Within HSE06, a complex of substitutional Si and a single vacancy in Ge (M<sub>tot</sub> = 0 μ_B at q = 0, M<sub>tot</sub> = 1 μ_B at q = -1, metastable state at q = -1) (remark: the spin is unsure; the pair isn't bound at some charges; depends on the cell's size; such values missed their lab check) is found to have a spectral width of the emission at T = 0 K (e⁻ capture, initial q = 0) of 0.03 eV and a luminescence band width at 0 K for capture of a hole by the defect with charge -1 of 0.04 eV.